Calculated properties

| Compound | Space group | Case | Theory | Result |
|---|---|---|---|---|
| MgY2C2 | #187 | - | PBEsol | volume 17.9 Å³/atom |
| Cd4MgSe2Te3 | #44 | - | PBEsol | computed smallest direct gap 0.772 eV |
| AuSi2N3 | #36 | +2.4% biaxial strain in the (100) plane | PBEsol | computed band gap 1.73 eV |
| GaBNSb | R3m | at 6 GPa | LAK | density of states within about 0.2 eV of the Fermi level 0.088 states/eV per atom |
| NbSiC2 | #156 | - | PBE | volume 12.4 Å³/atom |
| SnO | - | 2D sheet, +1.2% biaxial strain in its plane | r²SCAN | ionization energy 5.73 eV |
| NiSe | #225 | +1.5% biaxial strain in the (001) plane | PW91 | density of states within about 0.2 eV of the Fermi level 0.785 states/eV per atom; mean Fermi velocity 6.667 10⁵ m/s; mean in-plane stress, positive in tension 3.317 GPa |
| Mn3Co2Pt5 | #10 | +2.25% shear strain between [001] and [010] | PBE | mean distance to the nearest neighbour 2.657 Å; shortest distance from Pt to its first shell of neighbours 2.653 Å; longest distance from Pt to its first shell of neighbours 2.905 Å |